Calculated properties

According to r2SCAN, the point defect Cuᵢ× in rhombohedral SnCdNa₂Cl₆ (space group No. 146) (30-atom cell) has a largest displacement of a host atom of 1.080 angstrom.

According to r2SCAN, the point defect Seᵢ× in tetragonal Zn₆HgCdSe₈ (space group No. 111) (32-atom cell) has a largest displacement of a host atom of 1.177 angstrom.

According to r2SCAN, the point defect Brᵢ× in tetragonal SrClBr (space group No. 129) (24-atom cell) has a largest displacement of a host atom of 0.159 angstrom.

At the PBEsol level, a neutral H interstitial in La6UO12 (space group R-3) (38-atom cell) shows a largest displacement of a host atom of 0.252 angstrom.

According to r2SCAN, the point defect Agᵢ× in tetragonal AgNi₃La₂Si₄ (space group No. 115) (30-atom cell) has a largest displacement of a host atom of 2.923 angstrom.

At the r2SCAN level, the point defect Ru_Ag× in tetragonal AgRu₄MoNb₂ (space group No. 123) (32-atom cell) shows a largest displacement of a host atom of 0.225 angstrom.

According to r2SCAN, the point defect Laᵢ× in tetragonal Ni₃RhLa₂Si₄ (space group No. 115) (30-atom cell) (remark: doubtful: the result may have an error that comes from the set-up or the analysis) has a largest displacement of a host atom of 2.178 angstrom.

According to r2SCAN+rVV10, the point defect Oᵢ× in trigonal Mo₂STe₃ (space group No. 156) (36-atom cell) has a largest displacement of a host atom of 0.068 angstrom.